First-principles data

ordered Hf₀.₅Zr₀.₅Cl₄ in P2 | PBE+D3(BJ) | shortest distance from Zr to its first shell of neighbours: 2.320 Å | longest distance from Zr to its first shell of neighbours: 2.675 Å
ordered Zr₀.₅Ti₀.₅VN₂ in P2/m | r²SCAN (remark: doubtful) | shortest distance from Zr to its first shell of neighbours: 2.197 Å | longest distance from Zr to its first shell of neighbours: 2.199 Å